gaseous S(OMe)2, name: dimethoxosulfur; ωB97X-D3(BJ); center-to-ligand S-O separation 1.629 Å; O–S–O angle 103 deg
Ru in P63/mmc, #194, Ni_Ru at the prismatic ⟨a⟩ edge dislocation, dislocation with 1/3⟨11-20⟩ Burgers vector on the (1-100) slip plane, line sense along [0001], supercell length 8.5 Å per defect along the line; DFT-PBEsol; Ni nearest-neighbour distance at the dislocation core 2.37 Å; Löwdin charge on Ni at the dislocation core 0.42 e; distance of the lowest-energy site from the dislocation core centre 0.7 Å; excess Voronoi volume of its most stable site in the clean dislocation core 3.6 %
gaseous HfH2F, name: fluorodihydridohafnium; CCSD(T)//ωB97X-D3(BJ) (remark: not checked against measurements; a structure keeps a stray imaginary mode; spin-contaminated); vertical electron affinity 0.70 eV; AEA 0.75 eV
pseudomorphic Pt overlayer on TiN(111) with a complete O layer occupying the next N lattice sites; RPBE (remark: the same calculation in r2SCAN+rVV10 missed its lab check on wetting; an idealized termination); ΔEf (ML 3) per atom vs. unstrained bulk metal 0.03 eV
a-InGaZnO4, O atom (bonded to 3 In and 1 Zn at 2.06 to 2.24 Å), melt-quench model no. 8, without defects; HSE06 on r²SCAN geometries (remark: such values missed their lab check; a learned potential made the glass; the sign means little, as η is near 1); ¹⁷O quadrupolar coupling constant C_Q -3.14 MHz
HfZrO4 in Pc, interstitial O next to interstitial O, polar orthorhombic phase, Hf and Zr in alternate (001) planes, charge -1, spin 1/2, about C1 symmetry, nucleus: O with 1 Zr at 2.06 Å and 2 Hf at 2.07 to 2.18 Å, 2.55 Å from the atom with the most spin; DFT-HSE06 (remark: this charge is never the stable one); site-projected net spin of p character (PAW sphere) 0.022 electrons
single Co adatom on Co(0001) at −1.5% biaxial strain; transition-state theory on r²SCAN+rVV10 with RPBE's prefactor (remark: not checked against measurements; only a scale, as the barrier is under 3 kT); site-to-site jump frequency per path along the easiest direction at 25 °C 2.3e+11 s⁻¹; site-to-site jump frequency per path along the easiest direction at 100 °C 3.7e+11 s⁻¹; site-to-site jump frequency per path along the easiest direction at 250 °C 6.4e+11 s⁻¹; site-to-site jump frequency per path along the easiest direction at 400 °C 8.6e+11 s⁻¹
gas-phase dissociative electron attachment e⁻ + Mo(NtBu)2Me2 → Mo(NtBu)Me2⁻ + NtBu; PBE0-D3(BJ)//ωB97X-D3(BJ) (remark: not checked against measurements; a ground state's spin is unsure); thermochemical threshold at 0 K 4.34 eV
oxygen vacancy after H addition in the near-interface region of Al2O3 (amorphous) on In2O3(001) (bixbyite), 4.7 Å past interface 1 into the bixbyite In2O3; DFT-r2SCAN (remark: one site in one model; the passivant doesn't stay bonded at the defect; its depth differs with its charge; not checked against measurements); reaction energy of defect passivation against H2 molecules, with EF half the band gap below the conduction band edge of bixbyite-structured In2O3 (negative for an exothermic reaction) -0.66 eV
Si in Fd-3m, cleavage through a sheet of S on Si sites in the (111) plane, 1.95 S per nm² or 1 per 4 primitive cells of the plane, neutral cell, cut between atomic planes 2.36 Å apart; DFT-r2SCAN (remark: not checked against measurements); change in work of separation per S solute atom vs. the undoped crystal, without surface relaxation -0.50 eV; ideal cleavage strength (rigid separation) 22.8 GPa; change in peak cohesive stress (σ_max − σ_max,pure)/σ_max,pure 2.4 %
transition structure for the gas-phase addition of Al(CH3)3 to the OSiH2OSiH2 ring to form Al(OSiH2OSiH2CH3)(CH3)2, singlet path; second reactant: a molecular model of a siloxane ring of two Si; surface modeled: silica; ωB97X-D3(BJ); length of the developing silicon–carbon bond 2.07 Å; MBO of the forming Si–C bond 0.77
β-Si3N4, interstitial gold (Au_i), spin magnetic moments of 1 and 0 μB in charge states 0 and -1, respectively; DD-r²SCAN (remark: such values missed their lab check); vertical photoluminescence energy for electron capture at charge 0 1.95 eV; vertical excitation energy from the defect level to the CBM, initial charge state -1 3.72 eV; classical (Franck-Condon) emission energy for radiative hole capture at charge -1 3.23 eV; vertical optical transition energy for hole ionization at q = 0 5.00 eV
amorphous Ga-Zn oxide (Ga:Zn = 1:1), Zn atom (bonded to 3 O; to 4 O without the defect; 2.50 Å from the defect) at an O vacancy (charge 0; the missing O was bonded to 1 Ga and 3 Zn; nearest metals Ga at 1.6 Å, Zn at 1.8 Å, Zn at 2.5 Å, Zn at 2.7 Å and Ga at 3.6 Å); DFT-r2SCAN (remark: such values missed their lab check; a learned potential made the glass); ⁶⁷Zn C_Q 46.3 MHz; quadrupole asymmetry parameter η 0.60
tetragonal HfO2, lanthanum substitutional on hafnium (La_Hf); DFT-r2SCAN; number of unpaired electrons in the 0 charge state 1; number of unpaired electrons in the -1 charge state 0.0; number of unpaired electrons in the -2 charge state 1
CH2C(O)CHNCH2O adsorbed on the Cu(111) surface; rev-vdW-DF2 (remark: this method missed its lab check); formation energy ΔEf with respect to gaseous CH4, H2O, NH3 and H2 5.93 eV
hydroxylated monoclinic ZrO2 (-111) surface with a bridging OH density of 4.5 nm⁻², reaction O-H* + HfCp2Me2 → O-Hf(C5H5)Me2* + CpH (HfCp2Me2 = bis(cyclopentadienyl)dimethylhafnium), 1.33 nm² supercell; HSE06-D3(BJ)//r²SCAN+rVV10 (remark: not checked against measurements); reaction energy from the separated reactants to the adsorbed products -1.55 eV; energy of the separated products relative to the separated reactants -0.82 eV; ΔE, separated reactants → separated products, annealed surface -1.12 eV; E_des of the gaseous product 0.73 eV
bare C54-TiSi2(001), reaction [C4H7O]* + Ru(tmm)(CO)3 → [C4H7O]Ru(tmm)(CO)2* + CO (Ru(tmm)(CO)3 = tricarbonyl(trimethylenemethane)ruthenium) at a full inhibitor layer of butanal (bound by butanal → C4H7O* + H*; 3.8 per nm²), less one molecule per cell,, 1.57 nm² cell; r²SCAN+rVV10 (remark: a spectator ligand has slipped on or left its metal; the slab has a lower form); net Bader charge of the reacting O atom at the TS -1.09 e; net Bader charge of the reacting Ru atom at the TS 0.98 e; net Bader charge of the reacting C atom at the TS -1.14 e
the reaction SiHCl3* → SiHCl2* + Cl* on W(110); harmonic transition-state theory on r²SCAN+rVV10//rev-vdW-DF2 (remark: the same calculation in rev-vdW-DF2 missed its lab check on barriers; it probably has a faster way to split; the saddle is mainly another motion than the bond's breaking); log10(k1/s⁻¹), forward step, T = 200 °C 11.5; log10(k1/s⁻¹), forward step, T = 300 °C 11.7; log10(k1/s⁻¹), forward step, T = 400 °C 11.8; log10 of the reverse rate coefficient in s⁻¹ per surface site at 300 °C, for unit coverages of the reacting species -14.7; log10 of the reactive sticking probability at 300 °C 0.0
a-InGaO (In:Ga = 2:1), O atom (bonded to 2 In and 2 Ga; 3.32 Å from the defect) at an O vacancy holding two H (charge 0; as two H on metals; the missing O was bonded to 3 In and 1 Ga; nearest metals Ga at 1.9 Å, In at 2.2 Å, In at 2.3 Å, In at 2.5 Å and In at 3.4 Å); HSE06 on r²SCAN geometries (remark: such values missed their lab check; a learned potential made the glass); ¹⁷O quadrupolar coupling constant C_Q 3.68 MHz
monoclinic (P21/c) Hf0.5Zr0.5O2 with La on 3.12% of the cation sites, Al on 3.12% of the cation sites and compensating vacancies on 1.56% of the O sites, stress-free, one quasi-random Hf15Zr15LaAlO63 cell; r²SCAN+rVV10 (remark: not checked against measurements); Hill average of the bulk modulus, KH 186 GPa; Hill shear modulus, GH 91 GPa
gas-phase negative ion formation via e⁻ + AlH2(PH3) → AlH(PH3)⁻ + H; r²SCAN-D4//ωB97X-D3(BJ) (remark: not checked against measurements); thermochemical threshold at 0 K 2.03 eV
polar Pca2₁ phase of Hf0.5Zr0.5O2 with 6.25 cat.% Y and compensating vacancies on 1.56% of O sites, (001) film, εxx = εyy = -3%, single SQS cell (Hf15Zr15Y2O63); DFT-PBEsol (remark: not checked against measurements); a 5.096 Å; cell parameter b 4.898 Å; cell length c 5.194 Å
WSi2 in I4/mmm, free-standing 0.68 nm thick (110) film, 3 atomic layers, with 5.6 N atoms/nm² adsorbed in an ordered layer on the top face; RPBE on rescaled r²SCAN geometries (remark: not checked against measurements); nitrogen adsorption energy ΔE_ads per adatom (referenced to ½ N2, negative if favorable, without zero-point correction) -0.22 eV
aqueous conversion of [Ti(H3SiO4)(OH)5]²⁻ (octahedral, singlet, ligand bound by 1 O, protonated at O ×3) to [TiO(H3SiO4)(OH)3]²⁻ (square pyramidal, singlet, ligand bound by 1 O, protonated at O ×3), balanced by liquid water; ligand, in any protonation state: silicate; PBE0-D3(BJ)/SMD//B3LYP-D4 with no outer waters (remark: not checked against measurements); standard Gibbs energy change (ΔG°, 25 °C) -21.1 kJ/mol
NO overlayer on δ-Ni2Si(100) with Ni termination (Miller indices for b < a < c), surface cell area 1.05 nm²; RPBE//rev-vdW-DF2 (remark: not checked against measurements); average binding energy per adsorbate at 1.0 per nm², with negative meaning bound -1.77 eV; average binding energy per adsorbate at 3.8 per nm², with negative meaning bound -1.78 eV; average binding energy per adsorbate at 4.8 per nm², with negative meaning bound -1.66 eV; average binding energy per adsorbate at 5.7 per nm², with negative meaning bound -1.52 eV; average binding energy per adsorbate at 7.6 per nm², with negative meaning bound -1.37 eV; average binding energy per adsorbate at 9.6 per nm², with negative meaning bound -1.16 eV
V_O near the a-SiO2/a-InGaZnO4 interface, at a depth of 2.2 Å in amorphous InGaZnO4 from interface 1, with 1 Ga, 1 In and 1 Zn nearest neighbors, EF = E_VBM of a-InGaZnO4, relative to molecular O2; HISS (remark: one site in one model; not checked against measurements); formation energy of the +1 charge state 1.53 eV; formation energy of the 0 charge state 3.87 eV
the Si adatom on Si/Ta-terminated CuAl2-type Ta2Si(101), ideal cut, lowest-energy termination; DFT-PBEsol (remark: not checked against measurements; this ideal face wouldn't be stable in equilibrium); 300 °C effective formation energy referred to the bulk crystal at stoichiometry -1.30 eV
gaseous Mo(tBu)Cl5⁺, doublet, rearranged, cation of: (tert-butyl)pentachloromolybdenum; ωB97X-D3(BJ); Hirshfeld charge on Mo 0.69 e; min. signed Hirshfeld charge on one Cl atom -0.01 e; most positive Cl net atomic charge by Hirshfeld partitioning 0.04 e; Hirshfeld spin population on the Mo atom 0.77; lowest Hirshfeld atomic spin density among the Cl atoms 0.01; highest chlorine atomic spin population (Hirshfeld) 0.09
ZrO2 with the monoclinic P21/c structure, Dy acceptors on 6.25% of the cation sublattice, O-site vacancies (1.56%) providing charge compensation, cell and ions relaxed to zero stress, single Zr30Dy2O63 SQS cell; DFT-r2SCAN (remark: not checked against measurements); energy relative to the polar o-phase (Pca2_1) -42.0 meV per formula unit
amorphous Al2O3 with 7.2 OH per nm², band of the rock of CH3 bonded to Si (mixed with the antisymmetric Si-C stretch of CH3 bonded to Si; the lower in wavenumber of 2 such; 2 modes per cell) at the reacting site after the step O-H* + SiMe3(NMe2) → O-SiMe3* + HNMe2, 1.1 nm² cell; DFT-PBEsol (remark: not checked against measurements; one small patch, and a learned potential made the glass; the product may have lower forms); IIR per cell (E ⊥ surface) 9.3 km/mol
protonolysis reaction TaCl5 + HN(CH3)2 → Ta(N(CH3)2)Cl4 + HCl in the gas phase; transition-state theory with Eckart tunneling on PW6B95-D3(BJ)//ωB97X-D3(BJ) (remark: the same calculation in ωB97M-V missed its lab check on rates; the pair may be trapped as a complex); base-10 logarithm of the limiting high-pressure rate constant k∞ in cm³ molecule⁻¹ s⁻¹ at 100 °C -20.0; base-10 logarithm of the limiting high-pressure rate constant k∞ in cm³ molecule⁻¹ s⁻¹ at 200 °C -18.7; base-10 logarithm of the limiting high-pressure rate constant k∞ in cm³ molecule⁻¹ s⁻¹ at 300 °C -17.9; base-10 logarithm of the limiting high-pressure rate constant k∞ in cm³ molecule⁻¹ s⁻¹ at 400 °C -17.3
dried amorphous SiO2 substrate with exposed, strained silicon sites and 1.4 × 10¹⁴ free OH groups per cm², surface O atom (bonded to Si, and to Si of the adsorbate; 0.4 Å below the adsorbate-free surface's top heavy atom) beside reacted SiH4 (split into SiH3 (on O) and H (on Si)), adsorption density 0.69 nm⁻²; r²SCAN on r²SCAN+rVV10 geometries (remark: one small patch, and a learned potential made the glass; the surface is metastable, as it has a lower form; other products may be lower); Bader effective charge of oxygen in the ground state -1.63 e; O Bader charge (core-hole state, incl. hole charge) -0.93 e